| compound | system | theory | remark | result |
|---|---|---|---|---|
| glassy InGaZnO4 | O atom (bonded to 2 In and 1 Ga; 3.07 Å from the defect) at an O vacancy (charge 0; the missing O was bonded to 1 In, 1 Ga and 1 Zn; nearest metals In at 1.6 Å, Ga at 1.7 Å, Zn at 2.2 Å, Zn at 3.0 Å and Ga at 3.6 Å) | DFT-r2SCAN | such values missed their lab check; a learned potential made the glass | ¹⁷O quadrupolar coupling constant C_Q 4.84 MHz; quadrupolar asymmetry parameter ηQ 0.34 |
| amorphous phase of In-Ga-Zn-O with 1:3:2 cation stoichiometry | Ga atom (with a share of the trapped electrons; neighbours O at 1.85, 1.87 and 1.90 Å; nearest metal In at 2.57 Å; 3.33 Å from the defect) at interstitial H (charge -1; as a hydroxyl; nearest metals Ga at 2.4 Å, Ga at 2.5 Å, Zn at 2.6 Å, Zn at 2.7 Å and In at 2.8 Å) | HSE06 ΔSCF on r²SCAN geometries | not checked against measurements; a learned potential made the glass; metals trap two of the electrons, and in HSE06 such forms are almost never as stable as charge +1; without the cell's charged background, about 0.2 eV higher per unit of positive charge | Ga 2p core-level shift (CLS) from the mean Ga binding energy in the pristine film -0.32 eV |
| Al_ad on Al/Lu-terminated L1_2-Al3Lu(100) | lowest-energy termination, no surface reconstruction | DFT-r2SCAN | this method missed its lab check on pure metals' adatoms | Em 0.16 eV; ΔEf + ΔEm for diffusive transport, stoichiometric crystal at 300 °C 1.29 eV |
| clean rutile SnO2(110) surface | etch step HCl(g) → Cl (on 1 Sn) + H (on 1 O) (HCl splitting its H-Cl bond, starting over Sn and O), in-plane cell area of 1.29 nm² | r²SCAN+rVV10 | sensitive to the slab's thickness | ZPE correction to the reaction energy (separated reactants → product) 0.15 eV |
| wurtzite CoO(0001) with 5.7 bridging OH per nm² (a model of cobalt's native oxide) | reaction O-H* + HfCl4 → O-HfCl3* + HCl at a full inhibitor layer of aniline (bound by aniline + OH* → C6H6N* + H2O; 3.6 per nm²), less one molecule per cell,, 1.40 nm² cell | r²SCAN+rVV10 | not checked against measurements; from a constrained structure, not a true saddle; the true top may be higher | ETS − E(separated reactants) -1.69 eV; activation energy from the adsorbed state 1.05 eV; change in transition-state energy due to the inhibitor (inhibited − uninhibited, most favorable site on each) 0.82 eV |
| reaction Si(NH2)3(NHCH3) + H3PO4 → CH3(NH2) + Si(NH2)3(OP(O)(OH)2) in water | undissociated species, c = 1 mol/L, pure H2O as implicit solvent only | LC-ωPBE-D3(BJ)/SMD//B3LYP-D4 | checked against only a few measurements | ΔrG(25 °C) -96.5 kJ mol⁻¹ |
| an O dangling bond (backed by one Ge) near the interface of GeO2 on Ge(001) | 5.0 Å into the amorphous GeO2 from interface 2, Fermi level at the VBM of Ge, against H2 molecules | HISS | one site in one model; not checked against measurements | defect formation energy from the H-passivated site, charge state 0 3.18 eV; defect formation energy from the H-passivated site, charge state -1 3.41 eV |
| single Mo adatom at a close-packed step on Mo(110) with 50% Ag in the edge row, at every other site | - | RPBE | the same calculation in r2SCAN+rVV10 missed its lab check on metal adatoms; the adatom is metastable, as it's lower once it enters or rearranges the surface; the added element's arrangement is assumed | ΔE_ads at the bottom of the step, from the free atom (negative for exothermic adsorption) -5.188 eV |
| gas-phase reaction MoCl5 + Si(NH2)3 → MoCl4 + SiCl(NH2)3 | second reactant: a molecular model of a K centre, which is a threefold Si with an unpaired electron; surface modeled: silicon nitride | PW6B95-D3(BJ)//ωB97X-D3(BJ) | not checked against measurements; the pair has a much lower bound form, so the molecule may stay on the site instead | enthalpy of reaction at 298 K -314.9 kJ mol⁻¹ |
| single Li impurity atom in glassy SiO2 with 1 OH group to 6 Si | q = +1, mean over supercells | DFT-r2SCAN | the glass is a bond-switching model | Bader charge of Li at the migration saddle point 0.93 e; transition-state total magnetic moment for migration 0 μB; closest-atom distance from Li in the transition-state configuration for migration 1.92 Å; strain energy of the glass at the transition state of migration 0.77 eV |
| amorphous phase of In-Ga-Zn-O with 1:3:6 cation stoichiometry | O atom (bonded to 2 Ga and 1 Zn; to 2 Ga and 2 Zn without the defect; 3.36 Å from the defect) at an O vacancy (charge +2; the missing O was bonded to 1 In and 3 Zn; nearest metals Zn at 2.2 Å, In at 2.4 Å, Zn at 2.8 Å, Ga at 3.0 Å and Zn at 3.0 Å) | DFT-r2SCAN | such values missed their lab check; a learned potential made the glass | ¹⁷O quadrupolar coupling constant C_Q 4.68 MHz; quadrupolar asymmetry parameter ηQ 0.77 |
| amorphous In-Ga-Zn oxide (In:Ga:Zn = 3:1:2) | In atom (bonded to 6 O; 3.74 Å from the defect) at an O vacancy (charge 0; the missing O was bonded to 1 In, 2 Ga and 1 Zn; nearest metals In at 1.7 Å, Ga at 2.0 Å, Zn at 2.1 Å, Ga at 2.2 Å and In at 3.7 Å) | LAK on r²SCAN geometries | such values missed their lab check, which had only other elements; a learned potential made the glass; it may ionize in a larger cell; the sign means little, as η is near 1 | quadrupole coupling constant C_Q of ¹¹⁵In 112 MHz |
| gas-phase dissociative electron attachment e⁻ + nHexNH2 → NH2CH2CH2CH2CH2 + C2H5⁻ | parent molecule: hexylamine | r²SCAN-D4//ωB97X-D3(BJ) | not checked against measurements | thermochemical threshold Eth(0 K) 3.76 eV |
| hydroxylated m-ZrO2(-111) with 4.5 bridging OH/nm² | reaction O-[C3H9Si]* + Zr(NMe2)4 → O-Zr(NMe2)3* + [C3H9Si]NMe2 (Zr(NMe2)4 = tetrakis(dimethylamido)zirconium) at a full inhibitor layer of (dimethylamino)trimethylsilane (bound by SiMe3(NMe2) + H* → SiC3H9* + C2H7N; 3.0 per nm²), supercell area of 1.33 nm² | rev-vdW-DF2//r²SCAN+rVV10 | not checked against measurements | adsorbed-product state energy with respect to the isolated reactants 2.15 eV; reaction energy to the fully separated products, referenced to the separated reactants 0.04 eV |
| α-gallium(III) oxide | point defect Si_i | DFT-r2SCAN | - | distance between Si and its nearest neighbor O in the +4 charge state 1.79 Å; distance between Si and its nearest neighbor O in the +2 charge state 1.65 Å |
| (50-52)[1-210] symmetric tilt grain boundary in hcp Ru | - | DFT-r2SCAN | not checked against measurements | work of separation 4.96 J/m2 |
| amorphous Si40O40N18C10H14 cell representing SiOCN with 11 at.% H | one CO molecule | transition-state theory on r²SCAN+rVV10 | not checked against measurements; the glass is a bond-switching model; for the intact gas, which may also react with the glass; uncertain by an order of magnitude or more; a real film may be far more permeable; in some cells the barrier is only a lower bound for its path | log10 permeability in mol/(m s Pa) at 25 °C (dilute-gas limit, median of 5 cells) -27.3; log10 permeability in mol/(m s Pa) at 200 °C (dilute-gas limit, median of 5 cells) -22.8; log10 permeability in mol/(m s Pa) at 400 °C (dilute-gas limit, median of 5 cells) -20.4 |
| amorphous phase of In-Ga-Zn-O with 10:1:1 cation stoichiometry | O atom (bonded to 3 In and 1 Ga at 1.99 to 2.16 Å), pristine, quenched model 2 | LAK on r²SCAN geometries | such values missed their lab check; a learned potential made the glass | ¹⁷O quadrupolar coupling constant C_Q -1.79 MHz |
| gaseous CoOI2⁻ | quintet, anion of: diiodooxocobalt | ωB97M-V//ωB97X-D3(BJ) | the triplet is spin-contaminated, so the true gap may differ much | ΔE(quintet → triplet) excluding zero-point energy 0.52 eV |
| rock salt magnesium oxide | point defect Ge_Mg | G0W0@r²SCAN + r²SCAN relaxation energies | the host's gap may be too narrow; not converged with the cell's size; not checked against measurements | (+2/0) CTL above the VBM 4.82 eV |
| single Cu adatom on the Co_0.75Pb_0.25 top layer of Co(0001) | - | RPBE | the added element's arrangement is assumed | shortest distance to an Co atom at the transition state of the lowest-barrier hop 2.34 Å; zTS − z_top(clean) for the lowest-barrier hop 0.98 Å; Bader charge at the saddle point for the most favorable hop 0.00 e; adatom local spin magnetic moment, magnitude, by Hirshfeld analysis at the saddle of the minimum-barrier hop 0.04 μB |
| Ca-doped, O-deficient tetragonal ZrO2 (P42/nmc) with Ca on 3.12% of cation sites and compensating vacancies on 1.56% of O sites | on a (001) polar-phase template at -2% epitaxial strain, in its own energetically favored orientation, one Zr31CaO63 quasirandom configuration | DFT-PBEsol | not checked against measurements | mean high-frequency relative permittivity 5.53 |
| substitutional Ti at a top-layer Si site of the Si-terminated PtSi(011) surface | crystal axes b, a, c in order of increasing length | rev-vdW-DF2 | magnetic, but relaxed without spin | perpendicular height of titanium measured from the outermost atoms of the clean surface 0.14 Å; Ti offset from the lattice site 0.18 Å; distance from the titanium atom to its nearest platinum neighbor 2.56 Å; distance from the titanium atom to its nearest silicon neighbor 2.79 Å; net Bader charge of Ti 1.30 e; largest host-lattice atomic displacement u_max 0.06 Å |
| OH-terminated a-MoO3 (4.1 OH/nm²) as a model for molybdenum native oxide | MoCl5 adsorbed on a full inhibitor layer of butanethiol (bound by BuSH + OH* → C4H9S* + H2O; 4.1 per nm²), lateral cell area 1.46 nm², under 10 Pa of gas | transition-state theory on HSE06-D3(BJ)//r²SCAN+rVV10 | not checked against measurements; one patch of a glass that a learned potential made; with estimated vibrations | log10 of the equilibrium fractional coverage of the molecular (non-dissociated) precursor state at 400 °C, ignoring its reactions -6.8 |